First-principles data

Within r2SCAN, monoclinic Pb3Sn2TiO9 in Pm is found to have a formation energy of -1.93 eV per atom.
Within RPBE, trigonal TlAlPAs in P3m1 is found to have a lowest optical phonon at the zone centre (negative if imaginary) of 53.78 cm⁻¹.